DFT results

r²SCAN, from the optical spectrum gives Hf₂Mn₃Nb [#38] a free-carrier plasma frequency ωp of 1.51 eV.
r²SCAN+U gives Fe-langasite Ba₃Fe₃O₁₄SbSi₂ a mass density of 4.88 g/cm³ and a signed distance to the hull of all other phases (positive above) of -16 meV atom⁻¹.
PBE0 gives sodium erbium fluoride [#141] a cell volume per atom of 12.9 A^3/atom.
DFT (r2SCAN) predicts that Si₄Y₂Zr₃ [#14] has a modulus of rigidity of 76 GPa and a Young's modulus E of 186 GPa.
DFT (r2SCAN) predicts that CsTa(PO4)2 [C2/m] has a calculated VBM–CBM gap of 3.98 eV.
r²SCAN with the coupling to phonons predicts that BaIn₆Pd [#123] has a Sommerfeld constant from r2SCAN with any spin-orbit coupling correction included of 7.92 mJ/(mol K²).
DFT (r2SCAN) predicts that kotoite-type magnesium orthoborate has a mass density of 3.10 g/cm³, a signed distance to the hull of all other phases (positive above) of -11 meV atom⁻¹ and a cohesive energy of 6.03 eV per atom. Experiment gives it a density of 3.04 g/cm³ (kotoite).
DFT (r2SCAN) gives the tristrontium silicate (111) surface [#140] a γ_surf of 1.12 J/m².